HCN on Al/Co-terminated CoAl(110) with 14.3 preadsorbed Al atoms/nm², A = 0.91 nm²; RPBE//rev-vdW-DF2 (remark: the same calculation in rev-vdW-DF2 missed its lab check on clean surfaces); E_ads (negative if bound) -0.99 eV; adsorption energy relative to that on the clean surface (positive = destabilized) 0.48 eV
β-Si3N4(10-10) surface with 4.5 NH2 groups and 4.5 NH groups per nm², etch step (*N)3SiF + HCl(g) → (*N)2SiClF + *NH (HCl breaking the Si-N back bond), in-plane cell area of 1.32 nm²; transition-state theory on HSE06-D3(BJ)//r²SCAN+rVV10 (remark: r2SCAN+rVV10 missed its lab check on barriers; a higher saddle may lie on the way); log₁₀[r(1 Torr, 600 °C)/s⁻¹] for reaction from the gas phase (r per free site) -3.4